Calculated properties

PBE run on GaAl₅As₆ (P3m1) finished: calculated widest gap near the Fermi level = 1.363 eV, calculated gap between filled and empty levels = 1.363 eV
AM05 run on GeSi₂N₄ (P2₁/m), neutral missing Si atom (v_Si) (site 1 of 2), 28-atom supercell, elemental reference states (remark: doubtful: it includes the strain energy of another functional's geometry) finished: formation energy = 11.66 eV
LDA run on Li, (110) film, with a thickness of about 7 Å finished: density of states within about 0.2 eV of the Fermi level = 0.528 states/eV per atom
HSEsol run on BP (P6₃/mmc), sheet, 2-layer slab finished: calculated band gap = 0.77 eV; vs expt.: bulk BP (zinc blende, F-43m): band gap = 2.0 eV
HSE06@PBE run on (0001) layered hexagonal AlN surface, 10.4 Å thin film finished: ionization energy = 6.20 eV; vs expt.: AlN (P63mc): ionisation energy = 9.5 eV (air-exposed epitaxial film, unchanged after sputter and anneal, synchrotron ARUPS)
PBEsol run on Cs₂MnF₆ (Fm3̄m), neutral missing Cs atom (v_Cs), supercell of 36 atoms finished: mean outward shift of the defect site's first shell of neighbours = 0.086 Å, largest shift of a host atom = 0.097 Å
PET-OMAD-S (machine-learned potential) run on HfTi2N3 (P-3m1), neutral N vacancy (next to 6 Ti), 24-atom cell, from the pure elements finished: formation energy = 2.86 eV
PBEsol run on umangite (Cu₃Se₂), (100) surface, 6.2 Å thin film finished: calculated band gap = 0.00 eV
PW91 run on (001) tetragonal γ-LiAlO₂ surface, 6.3 Å thin film finished: calculated band gap = 3.93 eV
SCAN run on anatase-type ZrO2 (I41/amd), (001) surface, 13.3 Å film (remark: doubtful: it includes the strain energy of another functional's geometry) finished: surface energy = 1.30 J/m²; vs expt.: ZrO2 (monoclinic, P21/c): mean surface energy = 3.4 J/m² (surface enthalpy, anhydrous surface, averaged over facets, calorimetry on nanoparticles)
PBE+D3(BJ) run on Al₅InGa₂Se₈, sheet (remark: doubtful) finished: electron affinity = 3.76 eV
LDA run on (112̄0) Ga₂Al₂P₃As surface (R3m), 7.9 Å thin film finished: ionization energy = 5.58 eV
PBE run on (112̄0) InGaN₂ surface (P3m1), 10.1 Å thin film (remark: doubtful: it includes the strain energy of another functional's geometry) finished: surface energy = 1.19 J/m²
PBE run on (010) Ag₂S surface (Cmcm), 14.8 Å thin film finished: mean distance to the nearest neighbour = 2.425 Å, distance between the film's outermost nuclei = 13.91 Å, shortest distance between two atoms = 2.393 Å
SCAN run on Ga₄AlP₅ (Cm), Si substituting for P (Si_P) (site 4 of 5), site fraction 1/15 (remark: doubtful: it includes the strain energy of another functional's geometry) finished: substitution energy = 2.68 eV
rev-vdW-DF2 run on SnNbS₄ (P3m1), In substituting for Nb (In_Nb), site fraction 1/4 finished: substitution energy = 2.06 eV